DFT results

When InGa2AlO6 (space group R3) (R3 atomic arrangement with 50% mixed pairs) is calculated with HSE06@PBE, the computed band gap is 3.91 eV.